{"formula": "CdSbO2F", "sg": "P2_1/m", "xc": "SevenNet-0+D3(BJ) (machine-learned potential)", "mean atomic volume [Å³ per atom]": 16}
{"formula": "Cr3CP", "sg": "Cmcm", "case": "ISPIN = 1", "xc": "r2SCAN", "mean atomic volume [Å³ per atom]": 10}